DFT results

| formula | symmetry | case | theory | calculated widest DOS gap near the Fermi level EF [eV] | calculated gap between the highest occupied and lowest unoccupied levels [eV] |
|---|---|---|---|---|---|
| L-Mg₂NF | - | substitutional phosphorus impurity at the nitrogen site (P_N), 1/10 substitution | HSE06 | 3.252 | 3.252 |
| Sc7GaN8 | C2/m | neutral Ga-on-Sc antisite (site 2 of 4), 32-atom cell | HSE06 | 1.496 | 1.496 |